## LaPtGe (P63/mmc)
r²SCAN results
total magnetic moment per atom: 0.00 μ_B/atom